Crystal  Space group  System  Functional  Remark  Result
titanium  #194  Ti-site Co at the energy barrier top for 1/3[$\bar{1}$2$\bar{1}$0] shear on (10$\bar{1}$0)  PBEsol on r²SCAN geometries  not checked against measurements; a lower structure may be missing; this method finds another magnetic state  segregation energy (on the site nearest the fault plane, negative if bound) -0.091 eV; segregation energy (on the lowest site near the fault, negative if bound) -0.566 eV
amorphous Si2N2O with 1.7 NH2, 3.4 OH and 3.4 NH per nm²  -  etch step (*N)(*O)2Si(NH2) + HF(g) + NH3(g) → (*O)2SiF(NH2) + *NH + NH3(g) (HF breaking the Si-N back bond, with NH3 as the proton's relay), at the Si that starts bonded to O at 1.63, O at 1.64, N at 1.71 and N at 1.72 Å, whose 1.72 Å bond breaks, 1.18 nm² cell  r²SCAN+rVV10  its edge-sharing tetrahedra may be unusually reactive; one patch of a glass that a learned potential made; one site of one small amorphous model; the surface is metastable, as it has a lower form  highest occupied level of the slab (after the step, with any gaseous product gone, relative to vacuum) -5.48 eV; lowest unoccupied level of the slab (after the step, with any gaseous product gone, relative to vacuum) -1.08 eV; change in the cell's outward dipole (after the step, with any gaseous product gone, from the surface before the step) 0.07 e Å
ruthenium monoaluminide  #221  Mo diffusing by the vacancy mechanism, Mo_Ru + V_Ru start, lowest-energy pair with Mo on the Al site, rich limits from the elemental phases or spontaneous vacancy formation, competing phases ignored  DFT-r2SCAN  this method missed its lab check; an upper bound; diffusion in real samples may be far faster  activation energy of diffusion with equilibrium vacancies (Ru-rich) 3.85 eV; activation energy of diffusion with equilibrium vacancies (Al-rich) 2.43 eV
amorphous In-Zn oxide (In:Zn = 2:1)  -  In atom (bonded to 6 O; 3.32 Å from the defect) at interstitial H (charge -1; as H on metal; nearest metals Zn at 2.0 Å, In at 2.0 Å, Zn at 2.0 Å, Zn at 2.3 Å and Zn at 3.1 Å)  LAK on r²SCAN geometries  such values missed their lab check, which had only other elements; a learned potential made the glass; it may ionize in a larger cell; usually not the lowest form at this charge  quadrupole coupling C_Q of ¹¹⁵In -103 MHz
Sc at the Σ7(321)[$\bar{1}$11] symmetric tilt GB in bcc Mo  -  dopant on Mo site, 1.08 dopant atoms/nm²  r²SCAN + Landauer transport  this method missed its lab check on pure metals' clean boundaries; may not be converged  specific resistance added to the clean boundary's 0.091 fΩ m²; specific resistance 0.857 fΩ m²; mean electron reflection probability 50.5 %; Landauer conductance per area 0.5896 ×10¹⁵ S/m²
hydroxylated anatase TiO2(001), with 4.7 terminal OH per nm²  -  Xe atom (bonded to 2 F) of intact adsorbed XeF2, coverage 0.78 per nm²  r²SCAN ΔSCF on r²SCAN+rVV10 geometries  its lab check passed, but had no case like this; the real surface's full reconstruction is left out; at best metastable, as a reacted form is lower; less sure, as electrons probably drifted into a level that the hole pulls down  core-level Xe 3d5/2 binding energy (from the vacuum level of the adsorbate-free surface, calibrated to one measured line) 678.02 eV
GaAlAs2 (P-4m2) with C on 1.56% of the As sites (3.4×10²⁰ cm⁻³)  -  ordered alloy, periodic array of neutral dopants, at the undoped r2SCAN lattice, no spin-orbit coupling  TASK on r²SCAN geometries  the same calculation in HSE06 missed its lab check  optical effective mass along c (undoped host with as many holes in rigid bands) 0.460 m_e; optical effective mass perpendicular to c (undoped host with as many holes in rigid bands) 0.466 m_e
gaseous Si(CF3)3  -  name: tris(trifluoromethyl)silicon  binary-encounter-Bethe (BEB) theory on G0W0 levels//ωB97X-D3(BJ)  this method missed its lab check  peak total electron-impact ionization cross section 17.2 Å²
the reaction TaH2(NH2)Cp2* → TaH2Cp2* + NH2* on N-terminated ε-TaN(10-11)  -  -  rev-vdW-DF2  this method missed its lab check; the barrier may be too low, as DFT didn't follow the whole path  activation barrier from the adsorbed reactant 1.12 eV
amorphous Ga-Zn oxide (Ga:Zn = 1:1)  -  O atom (bonded to 2 Ga and 1 Zn; to 3 Ga and 1 Zn without the defect; 2.84 Å from the defect) at an O vacancy (charge +2; the missing O was bonded to 2 Ga and 1 Zn; nearest metals Zn at 2.1 Å, Ga at 2.1 Å, Ga at 2.5 Å, Ga at 3.1 Å and Ga at 3.7 Å)  DFT-r2SCAN  not checked against measurements; a learned potential made the glass; includes a lasting rearrangement of the glass; without the cell's charged background, about 0.2 eV higher per unit of positive charge; with the core hole its sign may differ  initial-state O 1s binding-energy shift (relative to its element's mean in the defect-free film) 0.21 eV; initial-state O 1s binding-energy shift (relative to the same atom without the defect) 0.14 eV
zinc monoxide  #186  WZ structure, constant hydrostatic P = 8 GPa, tension ∥ [0001], other σ$_{ij}$ relaxed, σ and ε referenced to the hydrostatic state at P  DFT-r2SCAN  -  strain enthalpy (at 1% tensile strain) 0.5 meV/atom; strain enthalpy (at 2.5% tensile strain) 3.0 meV/atom; strain enthalpy (at 5% tensile strain) 12.7 meV/atom; strain enthalpy (at 7.5% tensile strain) 30.1 meV/atom; strain enthalpy (at 10% tensile strain) 55.8 meV/atom; strain enthalpy (at 12.5% tensile strain) 90.3 meV/atom
CH$_2$CH$_2$OH adsorbed on F-precovered Ru(0001) with 11.8 F atoms per nm²  -  surface cell area 1.02 nm²  r²SCAN+rVV10//rev-vdW-DF2  the same calculation in rev-vdW-DF2 missed its lab check on clean surfaces  formation energy (against CH4(g), H2O(g) and H2(g)) 1.59 eV; change in adsorption energy from the clean surface (positive if weaker) 0.42 eV